| crystal | system | theory | remark | result |
|---|---|---|---|---|
| gas-phase dissociative ionization e⁻ + Se(NMe2)(OH) → Se(OH)⁺ + NMe2 + 2 e⁻ | - | CCSD(T)//ωB97X-D3(BJ) | not checked against measurements | thermochemical onset at 0 K 11.46 eV |
| amorphous mixed oxide of indium, gallium and zinc in the atomic proportions 1:2:1 | O atom (bonded to 1 In, 1 Ga and 2 Zn; 3.50 Å from the defect) at an O vacancy (charge +2; the missing O was bonded to 2 Ga and 1 Zn; nearest metals Zn at 2.2 Å, Ga at 2.3 Å, Ga at 2.6 Å, Zn at 3.3 Å and Zn at 3.5 Å) | HSE06 on r2SCAN geometries | such values missed their lab check; a learned potential made the glass; the sign means little, as η is near 1 | ¹⁷O quadrupolar coupling constant C_Q 1.94 MHz |
| aqueous [Sc(NH2OH)(H2O)6]³⁺ | capped octahedral, singlet, ligand bound by 1 O on N, protonated at amine N; ligand, in any protonation state: hydroxylamine | B3LYP-D4/C-PCM with no outer waters | - | bond length from Sc to the ligand's O on N 2.040 Å; shortest Sc–O(water) distance 2.181 Å; length of the longest scandium–water bond 2.252 Å |
| amorphous gallium-zinc oxide (5:1 Ga:Zn) | Ga atom (neighbours O at 1.81, 1.83, 1.85 and 1.86 Å; nearest metal Zn at 2.83 Å; 2.97 Å from the defect) at interstitial H (charge 0; as H on metal; nearest metals Zn at 1.9 Å, Ga at 2.2 Å, Ga at 2.8 Å, Ga at 2.9 Å and Ga at 3.0 Å) | LAK on r2SCAN geometries | a learned potential made the glass; the isotropic part lacks core polarization; this form is never the stable one in HSE06 | isotropic hyperfine coupling a_iso of gallium-69 -24.0 MHz; principal hyperfine parameter Aii(⁶⁹Ga), smallest by absolute value -22.5 MHz; principal ⁶⁹Ga HFCC (middle in magnitude) -24.4 MHz; principal ⁶⁹Ga HFCC (largest in magnitude) -25.1 MHz |
| heavily As-doped 4H-SiC (P6_3mc) with 6.25% substitution on the C sublattice (3.0×10²¹ cm⁻³) | ordered array of neutral impurities on hexagonal (h) sites, 4 nearest-neighbor Si, pure host's r2SCAN lattice, local symmetry 3m, spin-orbit coupling neglected | HSE06 on r2SCAN geometries | not checked against measurements; another form is close in energy, and other methods may prefer it; its carriers are neither clearly free nor bound; the valence band edge is ill-defined | calculated mean energy of the second-lowest impurity band in the gap (above the valence band edge) 2.58 eV; calculated bottom of the second-lowest impurity band in the gap (above the valence band edge) 1.42 eV; calculated top of the second-lowest impurity band in the gap (above the valence band edge) 3.24 eV; filling of the second-lowest impurity band in the gap 50 %; share on As of the second-lowest impurity band in the gap 9 %; share on As's neighbors of the second-lowest impurity band in the gap 34 % |
| bare α-quartz SiO2(0001), closed by siloxane bridges | recoil ejection of O from the surface, kick 50° from the outward normal at a random open azimuth to the O atom, which has 2 O-Si bonds to the surface and is outermost, 1.44 nm² cell at 0 K | r2SCAN molecular dynamics | not checked against measurements | estimated final outward KE of ejected O following a recoil of 12.07 eV 0.36 eV; estimated final outward KE of ejected O following a recoil of 20.12 eV 4.66 eV |
| m-ZrO2 | Cu_Zr defect, charge +2, spin 3/2, about C1 symmetry, nucleus: Zr with 7 O at 2.04 to 2.36 Å, 2.36 Å from the atom with the most spin | DD-PBE0 on HSE06 geometries | hardly checked against measurements for such a metal; a lower, rearranged state exists; the ground state is unsure; the isotropic part is numerically unsure by about 3 MHz; the isotropic part lacks core polarization | ⁹¹Zr Fermi contact term A_iso 5.72 MHz |
| acac* + HCOOH* → Hacac* + HCOO* on Ir(111) | Hacac: acetylacetone (enol), acac: acetylacetonate | r2SCAN+rVV10//rev-vdW-DF2 | not checked against measurements | reaction energy for separately adsorbed reactants and products -0.66 eV |